EAM (force field) predicts that NiPt3Co2Fe6 (space group Amm2) (remark: without LO-TO splitting) has a highest zone-center phonon of 277 cm⁻¹. PET-OMat-S (machine-learned potential) gives Co5Hf (space group F-43m) (remark: without LO-TO splitting) a highest zone-center phonon of 352 cm⁻¹. MACE-MPA-0 (machine-learned potential) gives V2Zn2Se3S3 (space group Pm) (remark: without LO-TO splitting) a highest zone-center phonon of 334 cm⁻¹. PET-OMat-S (machine-learned potential) gives CuNi2Au4Co (space group P4mm) (remark: without LO-TO splitting) a highest zone-center phonon of 213 cm⁻¹.